Simulation summary

Ti4CoSn [P4/mcc] by r2SCAN+SOC -> density of states within about 0.4 eV of the Fermi energy 1.194 states/eV per atom
Ba2CuAuO4 [P4/mmm], neutral V_Cu center, 32-atom cell by HSE -> density of states within about 0.4 eV of the Fermi energy 0.332 states/eV per atom, spin polarization ratio near the Fermi energy -93.92 %, max. atomic spin moment m_s 0.690 μ_B
Pt2Pd6AsP [Cm] by N12 -> density of states within about 0.4 eV of the Fermi energy 0.484 states/eV per atom, E_mix (ref. PtPd3P and PtPd3As, both C2/m) 3.487 meV/atom
Rh2Al2Ge [P-3m1] by r2SCAN+D3(BJ)-ATM -> density of states within about 0.4 eV of the Fermi energy 0.388 states/eV per atom
SrCu3 [C2/m] by HSE -> density of states within about 0.4 eV of the Fermi energy 0.356 states/eV per atom
CrNi6Sn [P4/mmm], Nb_Cr center, 1 in 4 by GGA-PBEsol -> density of states within about 0.4 eV of the Fermi energy 0.888 states/eV per atom, spin polarization ratio near the Fermi energy 36.61 %, net spin magnetic moment per cell 6.175 μ_B, max. atomic spin moment m_s 1.839 μ_B
NbRh2Pt [P4/mmm] by GGA-PBEsol -> density of states within about 0.4 eV of the Fermi energy 0.573 states/eV per atom
CuNiIrS4 [Imma], Rh substituting for Ir, 1 in 4 by HSE (remark: doubtful: the average over energy may be far from the value at the Fermi level itself, and can even change the other way) -> density of states within about 0.4 eV of the Fermi energy 0.210 states/eV per atom
Ag12Sn2BiSb [I4/mmm] by GGA-PBEsol -> density of states within about 0.4 eV of the Fermi energy 0.278 states/eV per atom, E_mix (ref. Ag6SnSb and Ag6SnBi, both P4/mmm) 0.795 meV/atom
FeB-type titanium monosilicide, Pt_Si center, 1 in 16 by HSE03+SOC -> density of states within about 0.4 eV of the Fermi energy 0.402 states/eV per atom
titanium monoselenide [Pnma] by DFT-LDA -> density of states within about 0.4 eV of the Fermi energy 0.661 states/eV per atom
Mg4YCu [Cmmm], Mn substituting for Mg (site 6 of 6), 1 in 32 by vdW-DF-C09 -> density of states within about 0.4 eV of the Fermi energy 0.573 states/eV per atom, spin polarization ratio near the Fermi energy -5.76 %, net spin magnetic moment per cell 3.794 μ_B, max. atomic spin moment m_s 4.015 μ_B
YNb2Fe2 [I4/mmm], neutral V_Fe center, 25-atom cell by r²SCAN (remark: doubtful) -> density of states within about 0.4 eV of the Fermi energy 0.808 states/eV per atom, spin polarization ratio near the Fermi energy -6.22 %, net spin magnetic moment per cell 1.512 μ_B, max. atomic spin moment m_s 3.138 μ_B
Pt2CuAl [P4/mmm] by optPBE-vdW -> density of states within about 0.4 eV of the Fermi energy 0.227 states/eV per atom
niobium diselenide [P6_3/mmc] by vdW-DF3-opt2 -> density of states within about 0.4 eV of the Fermi energy 0.620 states/eV per atom
Ca2Ir4NiP3 [P-4m2], neutral V_Ca center, 30-atom cell by HSE -> density of states within about 0.4 eV of the Fermi energy 0.412 states/eV per atom